compound & case & method & remark & adiabatic IP [eV] \\
\hline
gaseous Ir(SMe2) & name: (dimethyl sulfide)iridium & ωB97M-V//ωB97X-D3(BJ) & not checked against measurements & 6.71 \\